Computed values

compound	symmetry	method	result
Ti2Mo4Ge3C3	C2/c	r2SCAN	EFG tensor eigenvalue V_zz for Ti 0.50 ×10²¹ V/m²; Ti quadrupolar asymmetry parameter η_Q 0.93; unsigned quadrupole coupling constant (QCC) of Ti 3.01 MHz; highest-frequency Ti NQR line 0.585 MHz
TcO2F3	P-1	r²SCAN+rVV10	single-crystal elastic constant C44 10.1 GPa; single-crystal elastic constant C55 7.2 GPa; single-crystal elastic constant C66 5.0 GPa; single-crystal elastic constant C14 -1.5 GPa; single-crystal elastic constant C15 -0.4 GPa; single-crystal elastic constant C16 -3.3 GPa